First-principles data

La2Ru2Ga2B (space group No. 12)
functional: DFT (r2SCAN)
volume-normalised absorption cross-section of a small spherical particle in water over 400–700 nm: 14 μm²/μm³
volume-normalised absorption cross-section of a small spherical particle in water over 700–1350 nm: 6.3 μm²/μm³

Ca2Ni3Ge2 (space group No. 12)
functional: DFT (r2SCAN)
volume-normalised absorption cross-section of a small spherical particle in water over 400–700 nm: 22 μm²/μm³
volume-normalised absorption cross-section of a small spherical particle in water over 700–1350 nm: 6.6 μm²/μm³

W2AlGe3 (space group No. 99)
functional: DFT (r2SCAN)
volume-normalised absorption cross-section of a small spherical particle in water over 400–700 nm: 6.6 μm²/μm³
volume-normalised absorption cross-section of a small spherical particle in water over 700–1350 nm: 3.8 μm²/μm³

TmPtAl (space group No. 62)
functional: DFT (r2SCAN)
volume-normalised absorption cross-section of a small spherical particle in water over 400–700 nm: 19 μm²/μm³
volume-normalised absorption cross-section of a small spherical particle in water over 700–1350 nm: 5.1 μm²/μm³